First-principles data

At the r²SCAN+rVV10 level, a surface Ru atom (bonded to 9 Ru, and to N of the adsorbate; 0.1 Å above the adsorbate-free surface's top heavy atom) beside intact adsorbed HNEt2 on Ru(0001) (clean surface) (adsorbate coverage of 0.99 per nm²) shows a shortest Ru–Ru bond length of 2.62 Å, a d$_{max}$(Ru–Ru) of 2.73 Å and a Ru(surface)-N(adsorbate) bond distance of 2.24 Å.